Within DFT (PBEsol), FrRuCl6 (francium ruthenium chloride) (R-3) (remark: not the ground state; doubtful) is found to have a largest spin moment on one atom of 1.699 μB.

Within HSE06 hybrid DFT, LiFeBr4 (lithium iron bromide) (Cmmm) (remark: doubtful: two programs disagree under PBEsol) is found to have a largest spin moment on one atom of 4.115 μB.